* FeCo2 (space group Cmcm), (001) surface, 10.2 Å film: r²SCAN (remark: doubtful: it includes the strain energy of another functional's geometry) E_surf 2.07 J m-2
* LiCoF4 (space group P21/c), (010) surface, 9.6 Å film: r²SCAN+rVV10 (remark: not the ground state; doubtful: it includes the strain energy of another functional's geometry) E_surf 0.68 J m-2
* (111) fcc Au surface, 7.1 Å film: SevenNet-l3i5 (machine-learned potential) E_surf 0.75 J m-2 [measured: Au (Fm-3m): mean surface energy 1.4 J/m² (solid-vapor)]
* (110) Ni2Fe3 surface (space group I4/mmm, no. 139), 5.3 Å film: PET-OMat-S (machine-learned potential) E_surf 2.48 J m-2
* (10-10) NiCo surface (space group R-3m, no. 166), 4.2 Å film: optB88-vdW E_surf 2.88 J m-2
* (0001) Mo2W surface (space group P-3m1, no. 164), 5.4 Å film: GGA-PBEsol E_surf 3.49 J m-2
* antifluorite Mg2Ge (space group Fm-3m), (111) surface, 14.8 Å film: PET-MAD-S 1.6+D3(BJ) (machine-learned potential) E_surf 0.87 J m-2
* (110) Au4V surface (space group I4/m, no. 87), 9.1 Å film: PET-OMat-S (machine-learned potential) E_surf 1.07 J m-2